Calculated properties

r2SCAN meta-GGA predicts that NbWHfC3 (No. 156) has a formation energy per atom of -0.08 eV/atom.
HSE06 hybrid DFT gives HfPtAgCu (No. 119) (remark: doubtful: it includes the strain energy of another functional's geometry) a formation energy per atom of -0.44 eV/atom.
In experiments on TiFeO3 (ilmenite, R-3), the formation enthalpy is -1233.3 kJ/mol (298 K). HSE06 hybrid DFT gives TiFeO3 (No. 161) a formation energy per atom of -2.55 eV/atom.
GGA-PBEsol predicts that Ti2PtIn (No. 123) has a formation energy per atom of -0.53 eV/atom.